Calculated properties

Q: What does r2SCAN+rVV10 give for the (101) face of Zn2SbI (I-42d) (remark: perhaps lowered by a distortion)?
A: The γ_surf is 0.46 J m⁻².

Task: estimate the r2SCAN+U+rVV10 result for CuGa2Si4O12 (C2).
Answer: bulk modulus 60 GPa

Q: What does HSE06 give for pyrochlore Hg2Nb2O7?
A: The computed Eg (direct) is 2.69 eV and the computed electronic band gap Eg with SOC included is 1.99 eV.
Measurements on it find a band gap of 1.8 eV.

Task: estimate the r2SCAN+rVV10 result for Ba3UO6 (R-3).
Answer: modulus of elasticity in shear 22 GPa and E-modulus 60 GPa

Task: estimate the r2SCAN result for the (20-23) face of Hf2In (P63/mmc).
Answer: WF 4.02 eV

Q: What does r2SCAN give for Pb3Ge2O10 (C2/m)?
A: The bulk modulus is 167 GPa.

Q: What does r2SCAN give for tricalcium tungstate (R-3)?
A: The volumetric mass density is 4.80 g/cc, the E_compound − E_competing phases is -59 meV/atom and the atomisation energy per atom is 6.19 eV atom⁻¹.

Q: What does HSE06 give for α-terbium sesquisulfide (remark: 4f moments left out)?
A: The net magnetization is 0.00 μB per atom.

Q: What does r2SCAN give for Nb2WO8 (Pmn21)?
A: The modulus of elasticity in shear is 59 GPa and the E-modulus is 157 GPa.

Q: What does r2SCAN give for the (0001) face of Ta2ZnN (P-3m1) (remark: on (0001), nearest to Zn)?
A: The kinetic barrier to dissociative adsorption of H2O gas with the r2SCAN meta-GGA is 0.44 eV, the energy barrier for H2O dissociation from the molecularly adsorbed state (r²SCAN) is 0.87 eV and the DFT-r2SCAN transition-state energy for bond cleavage in H2O is 0.44 eV.

Task: estimate the r2SCAN result for Ca3Hf5C5O3 (P4/mmm).
Answer: modulus of elasticity in shear 139 GPa and E-modulus 332 GPa

Task: estimate the r2SCAN+rVV10 result for the (001) face of Ta4Nb4InSe3 (P4mm).
Answer: γ_surf 0.47 J m⁻²